Computed values

the molecular O2 interstitial defect in amorphous GaZnO (Ga/Zn = 1/1) (void-adjacent site whose q = 0 configuration is triplet O2 with neither O metal-bound) was studied in DD-PBE0 (remark: a learned potential made the glass; not checked against measurements, and a related check on crystals missed; one site in one model), where its (−/0) acceptor level below the conduction band equals 1.18 eV.
Within DD-PBE0, a-Ga-Zn-O (Ga:Zn = 2:1) containing an O_i defect (site where it relaxes to a peroxide ion in the 0 charge state, with one O coordinated to Ga at 2.04 and 2.21 Å and the other to Zn at 1.94 Å and Ga at 2.03 Å) (remark: a learned potential made the glass; not checked against measurements, and a related check on crystals missed; a single hole may be bound too weakly; one site in one model) is found to have a (−/0) acceptor level below the conduction band of 2.07 eV, a (2−/−) double acceptor level below the conduction band of 2.55 eV, a (−/0) acceptor level above the valence band of 2.59 eV and a (2−/−) double acceptor level above the valence band of 2.11 eV.
an interstitial O2 molecule in amorphous In-Ga-Zn oxide (In:Ga:Zn = 1:1:4) (mean over sites beside voids) was studied in r²SCAN (remark: a learned potential made the glass; not checked against measurements, and a related check on crystals missed), where its (2−/0) transition level below the conduction band equals 0.33 eV, its (−/0) acceptor level below the conduction band equals 0.55 eV and its (2−/−) double acceptor level below the conduction band equals 0.11 eV.
Within HSE06 (relaxed in HSE06), the F-for-O substitution in amorphous In-Zn oxide with 1 In to every 5 Zn (4-fold O site, pre-defect distances 1.98/2.01 Å to Zn and 2.16/2.23 Å to In) (remark: a learned potential made the glass; not checked against measurements; one site in one model; in a larger cell the conduction band may take its electrons) is found to have a (−/+) transition level below the conduction band of -0.88 eV.